DFT results

HSE06 gives TiPbO4 (space group I41md) a computed width of the largest electronic gap close to EF of 2.539 eV and a computed highest occupied to lowest unoccupied eigenvalue gap of 2.539 eV.

MACE-MPA-0 (machine-learned potential) gives tetragonal NiCuAl(110) surface (space group I4mm, No. 107) (6.2 Å slab) a surface energy of 1.4 J/m^2.

HSE06 gives a gold-on-silver substitution in rhombohedral AgVF6 (space group R-3, No. 148) (1-in-4 replacement) (remark: doubtful: it relaxed to a cell whose proportions differ from the given one's by over 8%) a computed width of the largest electronic gap close to EF of 2.155 eV and a computed highest occupied to lowest unoccupied eigenvalue gap of 2.155 eV.

r2SCAN gives orthorhombic Ti2TaSi6 (space group C222, No. 21) an incompressibility of 167 GPa.

HSE06 predicts that tetragonal Y4ScSe4 (space group I4/m, No. 87) has a D(E) averaged from about 0.2 eV below to about 0.2 eV above EF of 0.602 states/eV per atom.

LDA predicts that hexagonal CaZnPb(11-20) surface (space group P63mc, No. 186) (11.8 Å slab) has an electron work function of 3.9 eV.

HSE06 gives cubic ScAgZnAl(110) surface (space group F-43m, No. 216) (4.5 Å slab) a computed Eg of 0.0 eV.

PBEsol gives a nickel-on-palladium substitution (5-fold site) in rhombohedral MgPd4Sn2 (space group R-3m, No. 166) (1-in-16 replacement) a D(E) averaged from about 0.4 eV below to about 0.4 eV above EF of 0.486 states/eV per atom.